Simulation summary

crystal; symmetry; functional; result
Ga2Ag6La; #123; DFT-r2SCAN; "volume-normalized absorption cross section of a small nanosphere in water (400–700 nm) 26 μm²/μm³; volume-normalized absorption cross section of a small nanosphere in water (700–1350 nm) 4.0 μm²/μm³"
InSmBa2Se5; #36; r2SCAN+rVV10; heat of formation -1.94 eV per atom